Computed values

We ran PBEsol ΔSCF on r2SCAN+rVV10 geometries on a C atom (in C13H17HfO; bonded to 3 H and O) of the adsorbed product of the step O-H* + Hf(MeCp)2Me(OMe) → O-Hf(MeCp)2(OMe)* + CH4 on hydroxylated α-cristobalite SiO<sub>2</sub>(101) (single silanols, 4.9 OH/nm²) (surface coverage 0.61 nm⁻²) (remark: its lab check passed, but had no case like this; the product may have lower forms) and found that its C 1s binding energy (referenced to the vacuum level of the adsorbate-free surface, calibrated to one measured line) is 291.93 eV.
We ran RPBE ΔSCF on r2SCAN+rVV10 geometries on a C atom (bonded to 3 H and Al; one of 2 alike) of intact adsorbed AlHMe2 on Ru(0001), with a quarter layer of O in hcp hollows (2×2) (coverage 0.99 per nm²) (remark: its lab check passed, but had no case like this; partly dissociated, with a bond stretched by over 18%; at best metastable, as a reacted form is lower) and found that its BE(C 1s) relative to the Fermi edge with single-line experimental calibration is 282.73 eV.